stannite Ag2CdGeSe4; r2SCAN+rVV10; electron density of states mass 0.064 m_e; effective density of conduction states at 300 K 4.1e+17 per cm³; distance to the next conduction band 2.13 eV; hole mass 0.71 m_e; hole density of states mass 1.4 m_e; effective density of valence states at 300 K 4.2e+19 per cm³
Y2Co(SO4)2(TeO3)2 (P-1, no. 2); r2SCAN+U; electron density of states mass 11 m_e; effective density of conduction states at 300 K 9.6e+20 per cm³; distance to the next conduction band of its spin 0.30 eV; distance to the conduction bottom of the other spin 0.35 eV; hole mass 13 m_e; hole density of states mass 7.7 m_e
InNb(PO4)2(SO4) (Cc, no. 9); r²SCAN; electron density of states mass 5.7 m_e; effective density of conduction states at 300 K 3.4e+20 per cm³; distance to the next conduction band 0.05 eV; hole mass 23 m_e; hole density of states mass 18 m_e; effective density of valence states at 300 K 1.9e+21 per cm³
MnInZrF7 (Cmcm, no. 63); r2SCAN+U; electron density of states mass 1.9 m_e; effective density of conduction states at 300 K 6.5e+19 per cm³; distance to the next conduction band of its spin 0.19 eV; hole mass 10 m_e; hole density of states mass 7.5 m_e; effective density of valence states at 300 K 5.1e+20 per cm³